* amorphous SiO2 with 4.1 OH per nm², C atom (in a molecule with no bond to the surface; bonded to 3 H and O) of intact adsorbed Hf(MeCp)2Me(OMe), coverage 0.69 per nm²: PBEsol ΔSCF on r²SCAN+rVV10 geometries (remark: not checked against measurements; one small patch, and a learned potential made the glass; the surface is metastable, as it has a lower form) core-level C 1s binding-energy shift (relative to C bonded to 3 H and O in gaseous Hf(MeCp)2Me(OMe)) 0.08 eV
* bare Ru(0001), C atom (bonded to 3 H and Si; one of 3 alike) of intact adsorbed trimethyl(pyrrolidino)silane, coverage 0.99 per nm²: r²SCAN ΔSCF on r²SCAN+rVV10 geometries (remark: not checked against measurements; the hole is probably overscreened in this small cell; a charge-transfer final state, so the main line may lie higher) core-level C 1s binding-energy shift (relative to C bonded to 3 H and Si in gaseous SiMe3(NC4H8), after adding the adsorbate-free surface's work function) 0.60 eV, final-state (screening) part of the C 1s shift (relative to C bonded to 3 H and Si in gaseous SiMe3(NC4H8), after adding the adsorbate-free surface's work function) -1.33 eV
* clean Mo(110) surface, C atom (in C5MoO5; bonded to O and Mo; one of 2 alike) of the adsorbed product of the step Mo(CO)6 → Mo(CO)5* + CO*, coverage 0.89 per nm²: r²SCAN ΔSCF on r²SCAN+rVV10 geometries (remark: not checked against measurements; the product may have lower forms) chemical shift ΔEb of the C 1s photoelectron line after adding the work function of the surface without adsorbates, taking C attached to O and Mo in gas-phase Mo hexacarbonyl as zero -2.99 eV, initial-state part of the C 1s shift (relative to C bonded to O and Mo in gaseous hexacarbonylmolybdenum, after adding the adsorbate-free surface's work function) -0.29 eV, final-state (screening) part of the C 1s shift (relative to C bonded to O and Mo in gaseous hexacarbonylmolybdenum, after adding the adsorbate-free surface's work function) -2.70 eV